Computed values

HSEsol run on monoclinic ZrTi2GeO8 in #8, at 10 gigapascals finished: calculated Eg = 4.05 eV
PET-OMat-S (machine-learned potential) run on hexagonal NbFeAs in #189 (remark: not the ground state) finished: bulk modulus B0 = 154 GPa